HSE06+rVV10 on r2SCAN+rVV10 geometries gives free-standing defect-free h-BN monolayer with one Ti adatom, at 2% biaxial tensile strain (adatom binding site, substrate supercell of 72 atoms) an energy of the highest occupied state referenced to the atom-side vacuum level of -3.51 eV and an absolute LUMO level on the vacuum scale, atom side of -1.77 eV.